Simulation summary

When a surface Ru atom (bonded to 3 H and 9 Ru, and to Si of the adsorbate; 0.2 Å above the adsorbate-free surface's top heavy atom) beside intact adsorbed SiH2 on 1 ML H(fcc)/Ru(0001) (coverage 0.99 per nm²) is calculated with r2SCAN ΔSCF on r2SCAN+rVV10 geometries (remark: its lab check passed, but had no case like this; a bond of the surface opens), the core-level Ru 3d5/2 binding energy (from the Fermi level, calibrated to one measured line) is 280.03 eV, the core-level Ru 3d5/2 binding-energy shift (relative to the substrate's own line) is 0.04 eV, the initial-state part of the Ru 3d5/2 shift (relative to the substrate's own line) is -0.02 eV and the final-state (screening) part of the Ru 3d5/2 shift (relative to the substrate's own line) is 0.06 eV.